## BaSb2SnZn [Cc, No. 9], neutral Va_Ba, 30-site supercell, all Δμ = 0 relative to the elemental phases
MACE-MPA-0 (machine-learned potential) results
energy of formation: 2.7 eV

## AsPt5Tl [P4/mmm, No. 123], neutral Va_As, 28-site supercell, all Δμ = 0 relative to the elemental phases
GGA-PBEsol results
energy of formation: 3.2 eV

## Ta2VMoC2 [P3m1], neutral C interstitial, 24-atom cell, from the pure elements
HSE06 hybrid DFT results
remark: doubtful: it includes the strain energy of another functional's geometry
energy of formation: -0.2 eV

## Sc2CoNiGa10 [P4/mmm], neutral Ga vacancy (next to 7 Ga, 2 Ni and 2 Sc), 28-atom cell, from the pure elements
PET-MAD-S 1.6 (machine-learned potential) results
energy of formation: 0.9 eV

## N4Sc2SnZn [Pm, No. 6], neutral Va_Sn, 32-site supercell, all Δμ = 0 relative to the elemental phases
r²SCAN+D3(BJ) results
remark: doubtful: it includes the strain energy of another functional's geometry
energy of formation: 7.3 eV

## Sn4Ge2S3Te3 [Pm], neutral S interstitial, 24-atom cell, from the pure elements
r2SCAN meta-GGA results
energy of formation: 0.6 eV

## TiNb2Al9 [Fmmm], neutral O interstitial, 36-atom cell, from the pure elements
GGA-PBEsol results
energy of formation: -2.0 eV

## Ge2HfO8Ti [Imm2, No. 44], neutral H_i, 24-site supercell, all Δμ = 0 relative to the elemental phases
r²SCAN+D3(BJ)-ATM results
remark: doubtful: it includes the strain energy of another functional's geometry
energy of formation: 0.5 eV

## Ca2BiTaO6 [R-3], neutral O interstitial, 30-atom cell, from the pure elements
MACE-MPA-0 (machine-learned potential) results
remark: doubtful: the cells may differ in a second way, such as a distortion that only some of them made, so their differences needn't come from the stated change
energy of formation: 0.2 eV

## MoS3TaTe [Imm2, No. 44], neutral Ta_Mo, 24-site supercell, all Δμ = 0 relative to the elemental phases
rVV10 results
energy of formation: -1.0 eV

## SrLa3Al8 [Cm], neutral La vacancy (next to 12 Al, 1 La and 3 Sr), 36-atom cell, from the pure elements
PET-MAD-S 1.6 (machine-learned potential) results
energy of formation: 2.3 eV

## Pt2ScZn [I4/mmm, No. 139], neutral Sc_Pt, 32-site supercell, all Δμ = 0 relative to the elemental phases
HSE06 hybrid DFT results
remark: doubtful: it includes the strain energy of another functional's geometry
energy of formation: 2.0 eV